## single Mo adatom at an A step (with a square microfacet) of fcc Co(111)
r2SCAN+rVV10 results
remark: this method missed its lab check on metal adatoms; the adatom is metastable, as it's lower once it enters or rearranges the surface; functionals disagree on its spin
adsorption energy at the step foot, relative to the free atom (negative = bound): -3.963 eV